Crystal, Space group, Theory, Mean atomic volume [Å³ per atom]
Ba3 N4 Zn3, P-1, r2SCAN meta-GGA, 23.4
Mn5Pd4Sn3, I4/mmm, r2SCAN meta-GGA, 16.4
As1 O6 V2, C2, r2SCAN+U, 9.8
Co3 La2 O7, P2_1, r2SCAN meta-GGA, 13.8
Ba1 P1, P-62m, r2SCAN+rVV10, 33.0
Ag2HfVO5, P4/nmm, r2SCAN+U, 13.0
LiLuO2, R-3m, r2SCAN meta-GGA, 11.6
O6 Ti1 V1 Zr1, C2, r2SCAN+U, 11.0